First-principles data

compound; symmetry; system; observed; theory; remark; result
FePd5Cu6; Immm; (001) surface, 11.5 Å film; -; WC; doubtful: it includes the strain energy of another functional's geometry; surface energy 1.89 J/m²
YbMgSi; Pnma; -; -; PBEsol; -; density of states within about 0.4 eV of the Fermi level 4.786 states/eV per atom
Sn4Ir; #125; (100) surface plane, 9.5 Å film; -; PBEsol; doubtful; density of states within about 0.2 eV of the Fermi level 0.676 states/eV per atom
In2TaTi3; #123; niobium-for-tantalum substitution, 1 in 4; -; PET-OMAD-S (machine-learned potential); -; substitution energy -0.10 eV
ZnCo2ZrHf; #44; -; -; r2SCAN-L; doubtful: it includes the strain energy of another functional's geometry; energy of mixing from Hf2Co2Zn and Zr2Co2Zn in the Immm structure 1.942 meV/atom
ZrTeS4; -; bromine-for-sulfur substitution (next to 2 Te and 1 Zr) in a sheet, 1 in 48; -; HSE06; -; "net spin moment of the cell 1 μB; largest spin moment on one atom 0.237 μB"
NaAuTe; P63/mmc; Pb substituting for Au, 1 in 8; -; r2SCAN; -; "lattice constant a 4.686 Å; lattice constant c 8.627 Å; mean distance from the doped site to its 3 nearest neighbours 3.100 Å; change in volume per atom 2.922 %"
ordered PtSe1.4Te0.6; #1; antimony-for-tellurium substitution (site 3 of 3), 1 in 6; -; rVV10; -; density of states within about 0.4 eV of the Fermi level 0.317 states/eV per atom
ordered Cd0.5Mg0.5O; #1; -; -; r2SCAN; -; volume 13.9 Å³ per atom
ordered Al1.5Ga2.5C3; #6; -; -; LAK; -; calculated band gap 1.23 eV
TiCu4Te4; #121; -; -; PBEsol; -; median energy of the optical transitions 2.494 eV
NiCo3Mo4Ge4; #6; -; -; PET-OMat-S (machine-learned potential); -; bulk modulus 209 GPa
GaSb; R-3m; neutral Ga vacancy, 28-atom cell; undoped GaSb (cubic, F-43m): band gap = 0.72 eV (300 K); HSE06; -; "calculated widest gap near the Fermi level 0.226 eV; calculated gap between filled and empty levels 0.000 eV"
Al3MoTi4; #8; silicon-for-aluminum substitution (next to 4 Al, 2 Mo and 6 Ti), 1 in 15; -; PBEsol; -; density of states within about 0.4 eV of the Fermi level 0.840 states/eV per atom
Ca4PS2Cl; I4/mmm; -; -; PBEsol; -; calculated band gap 1.29 eV
ZrRuI6; P31m; neutral Ru interstitial, 24-atom cell, from the pure elements; -; vdW-DF-cx; -; defect formation energy 2.97 eV